fluorine-terminated rutile SnO$_{2}$(110) at 9.3 F nm⁻², reaction SnCl3* + F* + SiCl4(g) → SnCl4* + SiFCl3(g) at a top Sn atom (originally bonded to 5 O and 1 F), A = 1.29 nm² per surface cell
functional: RPBE//r²SCAN+rVV10
remark: not checked against measurements; a state may be metastable; sensitive to the slab's thickness; the last uptake includes an O atom's return to its site
reaction energy ΔE for taking up the ligand: 0.13 eV